Formula	Method	Remark	E_form (ref. CH4(g), H2O(g), H2(g)) [eV]
CH3CO(ads) on Ir(100)	rev-vdW-DF2	this method missed its lab check	1.01